Calculated properties

At the optB88-vdW//r2SCAN+rVV10 level, the reaction O-H* + MoO2Cl2 → O-MoO2Cl* + HCl at a full inhibitor layer of butylphosphonic acid (bound by BuPO3H2 + OH* → PC4H10O3* + H2O; 3.4 per nm²) on a-SiO2 with an OH site density of 4.1 sites/nm² (1.45 nm² periodic slab model) (remark: not checked against measurements; one patch of a glass that a learned potential made; the slab has a lower form) shows a ΔE_rxn (separated reactants → adsorbed products) of 0.75 eV.
At the r2SCAN+rVV10 level, the reaction Si-CH3 + H2 → Si-H + CH4 of one molecule with one Si-CH3 bond in OSG (SiCOH) with one methyl group per three Si atoms (modeled as Si30C10O55H30) (a single 1.84 Å bond, picked for its low TS energy, between the attacked Si (bound to 3 O, 1 C) and the leaving C (bound to 3 H, 1 Si, angles to the bond 109°, 110°, 115°)) (remark: this method missed its lab check on reaction energies; the glass is a bond-switching model) shows a net reaction energy (zero at infinitely separated molecule and glass, byproduct evolved as free gas, exothermic negative) of -0.11 eV.
According to r2SCAN+rVV10//rev-vdW-DF2, the surface reaction N2H4(ad) → NH2NH(ad) + H(ad) on ethylbenzene-modified Ru(0001) (1.3 molecules nm⁻²) (1.59 nm² cell, PhEt: ethylbenzene) (remark: not checked against measurements) has an energy change of the surface reaction, each species adsorbed on its own of -0.84 eV.
According to optB88-vdW//r2SCAN+rVV10, the reaction Ru(dmbd)(CO)3 → Ru(CO)3* + dmbd* (Ru(dmbd)(CO)3 = tricarbonyl(2,3-dimethylbutadiene)ruthenium) on clean TiN(100) surface (1.16 nm² periodic slab model) (remark: not checked against measurements) has a ΔE_rxn (separated reactants → adsorbed products) of -2.49 eV.